Calculated properties

We ran PBEsol on B2 MgLa (Pm-3m) (remark: doubtful) and found that its phonon-limited resistivity at 300 K is 41.0 μΩ cm.
We ran PBEsol on Cr3Si-type Mo₃Al (with the lattice vectors of Mo₃Ga) and found that its mean distance to the nearest neighbour is 2.528 Å and its mean distance from the Al site to its 12 nearest neighbours is 2.746 Å.